compound & case & theory & remark & net Bader charge of the boron atom under attack [e] & Bader charge q(O) of the leaving atom [e] \\
\hline
borophosphosilicate glass (Si28B6P4O75, B:P:Si = 3:2:14) & reaction B-O + H2 → B-H + H-O of one molecule with one B-O bond, at one 1.36 Å bond picked for a low product, with the attacked B bonded to 3 O, and the leaving O to 1 B and 1 Si at an angle of 149° to the bond, before the molecule comes & r2SCAN+rVV10 & the glass is a bond-switching model & 2.44 & -1.63 \\